{"formula": "bare ruthenium(0001)", "case": "reaction Ru(EtCp)2 → C14H17Ru* + H* (by C-H scission; Ru(EtCp)2 = bis(ethylcyclopentadienyl)ruthenium) at a full inhibitor layer of phenol (bound by phenol → C6H5O* + ½ H2; 2.5 per nm²), cell footprint 1.57 nm²", "xc": "r2SCAN+rVV10", "remark": "not checked against measurements; the inhibitors move aside, over an unknown barrier", "energy of the transition state with respect to the separated reactants [eV]": 1.79, "activation barrier from the adsorbed state [eV]": 2.75, "ΔE‡ shift of the TS level by the inhibitor (inhibited − uninhibited, best site on each) [eV]": 4.08, "reaction energy to the adsorbed products, relative to the separated reactants [eV]": 0.94}
{"formula": "bare TiN(100)", "case": "reaction RuO4 → RuO3* + O* at a full inhibitor layer of diethyl sulfide (bound by Et2S → C2H5S* + C2H5*; 2.2 per nm²), 1.78 nm² cell", "xc": "rev-vdW-DF2//r2SCAN+rVV10", "remark": "not checked against measurements; an unconfirmed saddle; other bonds change too", "energy of the transition state with respect to the separated reactants [eV]": -4.42, "ΔE‡ shift of the TS level by the inhibitor (inhibited − uninhibited, best site on each) [eV]": 1.20}